DD-PBE0 on HSE06 geometries gives a pair made of germanium on a lattice site and a carbon interstitial defect in c-Si (charge +1, spin 1/2, about Cs symmetry, nucleus: Si with 1 C at 1.85 Å, 2 Si at 2.34 Å and 1 Ge at 2.50 Å, 1.85 Å from the atom with the most spin) (remark: sensitive to the k-mesh; rough, as it's sensitive to the k-mesh; the isotropic part lacks core polarization) a ²⁹Si isotropic hyperfine coupling constant of 25.1 MHz and a ²⁹Si anisotropic HFCC A_aniso (A∥ = A_iso + 2A_aniso) of 0.14 MHz. PBEsol on HSE06 geometries predicts that a fluorine interstitial defect in low quartz (SiO₂) (charge 0, spin 1/2, about C1 symmetry, nucleus: Si with 4 O at 1.60 to 1.68 Å, 1.68 Å from the atom with the most spin) (remark: the isotropic part lacks core polarization) has a ²⁹Si isotropic hyperfine coupling constant of 27.6 MHz and a ²⁹Si anisotropic HFCC A_aniso (A∥ = A_iso + 2A_aniso) of -0.56 MHz.